- InGaZnO<sub>4</sub> in the amorphous state, O atom (bonded to 2 Ga and 1 Zn; 3.03 Å from the defect) at an O vacancy holding one H (charge -1; as H on metal; the missing O was bonded to 1 Ga and 2 Zn; nearest metals Ga at 1.8 Å, Zn at 2.1 Å, In at 2.5 Å, Zn at 3.0 Å and Zn at 3.4 Å): DFT (r2SCAN) (remark: such values missed their lab check; a learned potential made the glass; metals trap two of the electrons, and in HSE06 such forms are almost never as stable as charge +1; includes a lasting rearrangement of the glass) nuclear quadrupole coupling constant C_Q of ¹⁷O 5.36 MHz, EFG tensor asymmetry 0.28